Simulation summary

Task: estimate the LDA result for a single ZrOI2 sheet adopting the NbOI2 crystal structure (nonpolar reference, at the polar phase's lattice) (remark: not checked against measurements; it has no polar well).
Answer: relative energy (polar phase set to zero) 0.0 meV per 8-atom cell

Task: estimate the r²SCAN result for monolayer NbOI2 in the NbOI2-type structure (at -2% strain along the halogen-bridged axis with the other axis held, in a form with no polar shift, on the polar form's lattice) (remark: not checked against measurements).
Answer: relative energy (polar phase set to zero) 47.44 meV per 8-atom cell

Task: estimate the r²SCAN result for a single TaOI2 sheet adopting the NbOI2 crystal structure (high-symmetry nonpolar form, relaxed lattice) (remark: not checked against measurements; it has no polar well).
Answer: relative energy (polar phase set to zero) 0.0 meV per 8-atom cell